Simulation summary

CdSiN₂ (Pna2₁, No. 33) by r²SCAN → r2SCAN Boltzmann-transport lattice thermal conductivity κ_l along the best-conducting direction at 300 K 28.68 W/(m·K)
zinc-blende AlAs (F-43m, No. 216) by r²SCAN → r2SCAN Boltzmann-transport lattice thermal conductivity κ_l along the best-conducting direction at 300 K 101.82 W/(m·K)
SnZn₃Cs₂P₄ (Cm, No. 8) by r2SCAN+rVV10 → r2SCAN Boltzmann-transport lattice thermal conductivity κ_l along the best-conducting direction at 300 K 2.81 W/(m·K)
In₄GeS₄ (Pa-3, No. 205) by r²SCAN → r2SCAN Boltzmann-transport lattice thermal conductivity κ_l along the best-conducting direction at 300 K 4.22 W/(m·K)
Ca3GeN3 (R-3) by r²SCAN → r2SCAN Boltzmann-transport lattice thermal conductivity κ_l along the best-conducting direction at 300 K 7.14 W/(m·K)
GaMnCuSe₃ (Cc, No. 9), temperature: 300 by r²SCAN (remark: without scattering by spins) → r2SCAN Boltzmann-transport lattice thermal conductivity κ_l along the best-conducting direction at 300 K 4.97 W/(m·K), isotopically pure average lattice thermal conductivity at 300 K (r2SCAN, BTE) 4.63 W/(m·K), κ_ph,a (300 K, r2SCAN BTE) 4.78 W/(m·K), lattice thermal conductivity along the b axis at 300 K (BTE, r2SCAN) 4.32 W/(m·K), lattice thermal conductivity κ_L in the c direction at 300 K from the phonon BTE with the r2SCAN functional 4.85 W/(m·K)
AlCuTe₂ (I-42d, No. 122), temperature: 300 by r²SCAN → r2SCAN Boltzmann-transport lattice thermal conductivity κ_l along the best-conducting direction at 300 K 9.90 W/(m·K), isotopically pure average lattice thermal conductivity at 300 K (r2SCAN, BTE) 10.08 W/(m·K), proportion of heat-carrying phonon scattering due to four-phonon interactions in an r2SCAN BTE calculation at 300 K 16.0 %, Λ_50 at 300 K (phonon BTE, r2SCAN) 150.7 nm, κ_ph,a (300 K, r2SCAN BTE) 9.90 W/(m·K), lattice thermal conductivity along the b axis at 300 K (BTE, r2SCAN) 9.90 W/(m·K) [expt.: thermal conductivity = 0.032 W/(cm K) (chalcopyrite)]
Al₂ZnGeN₄ (Pmn2₁, No. 31), temperature: 300 by r²SCAN → r2SCAN Boltzmann-transport lattice thermal conductivity κ_l along the best-conducting direction at 300 K 76.96 W/(m·K), isotopically pure average lattice thermal conductivity at 300 K (r2SCAN, BTE) 77.89 W/(m·K), proportion of heat-carrying phonon scattering due to four-phonon interactions in an r2SCAN BTE calculation at 300 K 2.9 %, Λ_50 at 300 K (phonon BTE, r2SCAN) 613.8 nm, κ_ph,a (300 K, r2SCAN BTE) 76.96 W/(m·K), lattice thermal conductivity along the b axis at 300 K (BTE, r2SCAN) 65.64 W/(m·K)
ZnBa₂O₃ (C2/c, No. 15) by r²SCAN → r2SCAN Boltzmann-transport lattice thermal conductivity κ_l along the best-conducting direction at 300 K 2.20 W/(m·K)
GaInAg₂S₄ (I-42m, No. 121) by r²SCAN → r2SCAN Boltzmann-transport lattice thermal conductivity κ_l along the best-conducting direction at 300 K 1.37 W/(m·K)
BeGeAs2 (I-42d) by r2SCAN+rVV10 → r2SCAN Boltzmann-transport lattice thermal conductivity κ_l along the best-conducting direction at 300 K 47.66 W/(m·K)
Bi₂CaO₆ (P-31m, No. 162) by r²SCAN → r2SCAN Boltzmann-transport lattice thermal conductivity κ_l along the best-conducting direction at 300 K 8.21 W/(m·K)
Al₂Zn₃O₆ (R3m, No. 160) by r²SCAN → r2SCAN Boltzmann-transport lattice thermal conductivity κ_l along the best-conducting direction at 300 K 16.10 W/(m·K)
Lu₄Ba₃O₉ (R3, No. 146) by r²SCAN → r2SCAN Boltzmann-transport lattice thermal conductivity κ_l along the best-conducting direction at 300 K 1.63 W/(m·K)
AlGaN₂ (Pna2₁, No. 33), temperature: 300 by r²SCAN → r2SCAN Boltzmann-transport lattice thermal conductivity κ_l along the best-conducting direction at 300 K 110.75 W/(m·K), isotopically pure average lattice thermal conductivity at 300 K (r2SCAN, BTE) 113.59 W/(m·K), proportion of heat-carrying phonon scattering due to four-phonon interactions in an r2SCAN BTE calculation at 300 K 1.9 %, Λ_50 at 300 K (phonon BTE, r2SCAN) 810.9 nm, κ_ph,a (300 K, r2SCAN BTE) 107.87 W/(m·K), lattice thermal conductivity along the b axis at 300 K (BTE, r2SCAN) 110.75 W/(m·K)
Sr3P14 (P21/c) by r²SCAN → r2SCAN Boltzmann-transport lattice thermal conductivity κ_l along the best-conducting direction at 300 K 0.72 W/(m·K)
ZnLaPO (P4/nmm, No. 129) by r²SCAN → r2SCAN Boltzmann-transport lattice thermal conductivity κ_l along the best-conducting direction at 300 K 10.04 W/(m·K), r2SCAN isotope effect P = (κ_pure − κ_nat)/κ_nat on the lattice thermal conductivity at 300 K 1.4 %
MnMgTe₂ (I-42d, No. 122), temperature: 300 by r²SCAN (remark: without scattering by spins) → r2SCAN Boltzmann-transport lattice thermal conductivity κ_l along the best-conducting direction at 300 K 12.36 W/(m·K), isotopically pure average lattice thermal conductivity at 300 K (r2SCAN, BTE) 12.61 W/(m·K), κ_ph,a (300 K, r2SCAN BTE) 12.36 W/(m·K), lattice thermal conductivity along the b axis at 300 K (BTE, r2SCAN) 12.36 W/(m·K), lattice thermal conductivity κ_L in the c direction at 300 K from the phonon BTE with the r2SCAN functional 12.05 W/(m·K)
AlInCu₂SeS₃ (P1, No. 1) by r²SCAN → r2SCAN Boltzmann-transport lattice thermal conductivity κ_l along the best-conducting direction at 300 K 5.95 W/(m·K)
Zn₂SiO₅ (Imm2, No. 44) by r²SCAN → r2SCAN Boltzmann-transport lattice thermal conductivity κ_l along the best-conducting direction at 300 K 7.49 W/(m·K)
In₂CaP₂ (P6₃/mmc, No. 194) by r2SCAN+rVV10 → r2SCAN Boltzmann-transport lattice thermal conductivity κ_l along the best-conducting direction at 300 K 6.91 W/(m·K)
AlInSb₂ (P-4m2, No. 115) by r²SCAN → r2SCAN Boltzmann-transport lattice thermal conductivity κ_l along the best-conducting direction at 300 K 18.45 W/(m·K)
Mg3ZnO4 (Pm-3m) by r²SCAN → r2SCAN Boltzmann-transport lattice thermal conductivity κ_l along the best-conducting direction at 300 K 23.12 W/(m·K)
CuPt-ordered AlGaAs₂ by r²SCAN → r2SCAN Boltzmann-transport lattice thermal conductivity κ_l along the best-conducting direction at 300 K 46.24 W/(m·K), r2SCAN isotope effect P = (κ_pure − κ_nat)/κ_nat on the lattice thermal conductivity at 300 K 2.02 %